- Ba2HfTe4 (P21/m), V substituting for Hf, 1 in 4: r2SCAN+rVV10 substitutional energy 1.67 eV